Calculated properties

PBE run on CoPd (space group #166), biaxially strained by +1.5% in the (10-10) plane finished: volume = 13.6 Å³ per atom
PET-OMat-S (machine-learned potential) run on cerium nickel borocarbide (space group #139) finished: volume = 11.2 Å³ per atom
r²SCAN run on ordered W0.75Mo0.25Ge0.25Si1.75 (space group #25) finished: formation energy = -0.28 eV per atom
PBEsol run on BAl3N4 (space group C2/m) finished: volume = 9.4 Å³ per atom